First-principles data

When unstrained LiAl (NaTl type, Fd-3m) is measured, the band gap is 0 eV (metallic, no gap). With PBE+D4, we obtain for β-LiAl (uniaxially strained by -3% along [111]) a calculated energy band gap of 0.00 eV.

When TiSi (Pnma) is measured, the band gap is 0 eV (metallic, no gap). With PW91, we obtain for TiSi (Fm-3m) a calculated energy band gap of 0.00 eV.